According to DFT-PBEsol, FePtRhGe [F-43m] has a lowest zone-centre optic mode frequency (negative when imaginary) of -28.58 cm⁻¹.
At the DFT-PBEsol level, cubic In2V6N [No. 225] shows a lowest zone-centre optic mode frequency (negative when imaginary) of 108.5 cm⁻¹.
At the SevenNet-l3i5 (machine-learned potential) level, rhombohedral Sc2BiLaO6 [No. 146] shows a lowest zone-centre optic mode frequency (negative when imaginary) of 101.8 cm⁻¹.
At the DFT-PBEsol level, LaAuSO2 [P21] (-3.6% biaxial strain in the (001) plane, other dimensions held) shows a lowest zone-centre optic mode frequency (negative when imaginary) of 36.22 cm⁻¹.
According to DFT (LDA), B20 CrSi has a lowest zone-centre optic mode frequency (negative when imaginary) of 181.7 cm⁻¹.
At the DFT-HSE06 level, trigonal WPtCaO6 [No. 149] (lattice parameters set to SrPtWO6 values) shows a lowest zone-centre optic mode frequency (negative when imaginary) of 95.78 cm⁻¹.
At the PET-MAD-S 1.6 (machine-learned potential) level, ZrTiSi2 [Amm2] shows a lowest zone-centre optic mode frequency (negative when imaginary) of 172.0 cm⁻¹.
According to DFT-PBEsol, trigonal In2CdPd9 [No. 164] has a lowest zone-centre optic mode frequency (negative when imaginary) of 73.29 cm⁻¹.